At the revPBE level, GaVCGe in R3m (remark: doubtful: it includes the strain energy of another functional's geometry) shows a formation energy of 0.34 eV per atom.

According to PBE+U, Cu2V3NbO8 in R-3m has a formation energy of -2.18 eV per atom.

According to SevenNet-0 (machine-learned potential), ZrTiMn in Imma (remark: doubtful: it relaxed to a cell whose proportions differ from the given one's by over 8%) has a formation energy of -0.12 eV per atom.

At the r2SCAN+rVV10 level, ordered W0.25Mo0.75S2 in Pm (remark: doubtful: it includes the strain energy of another functional's geometry) shows a formation energy of -0.85 eV per atom.

At the r2SCAN level, rutile titanium dioxide in P42/mnm shows a formation energy of -3.36 eV per atom. Experiment gives TiO2 (P42/mnm) a formation enthalpy of -218 kcal/mol, or -3.15 eV/atom (rutile).

According to PBE, TmFe12C6 in R-3m has a formation energy of 0.01 eV per atom.

According to PBE+U, NaVSe2O8 in C2/m has a formation energy of -1.62 eV per atom.

According to r2SCAN, CSn3 in P-4m2 (remark: doubtful: it includes the strain energy of another functional's geometry) has a formation energy of 0.66 eV per atom.